First-principles data

At the DFT (LDA) level, ScCrFe2C [P4/mmm] shows a lowest ω_opt(Γ) (< 0 if imaginary) of 147.6 cm-1.
At the DFT (PBEsol) level, Cs2YScSe4 [No. 164] shows a lowest ω_opt(Γ) (< 0 if imaginary) of 38.92 cm-1, a direction-averaged optical dielectric constant of 6.388, a long-wavelength refractive index n∞ averaged over polarisation directions of 2.527 and an optical anisotropy Δn (ne − no) of -0.251.
At the MACE-MPA-0 (machine-learned potential) level, VCrGaC [No. 164] shows a lowest ω_opt(Γ) (< 0 if imaginary) of 79.34 cm-1.
According to PET-OMat-S (machine-learned potential), KIrS2 [No. 194] has a lowest ω_opt(Γ) (< 0 if imaginary) of 35.78 cm-1.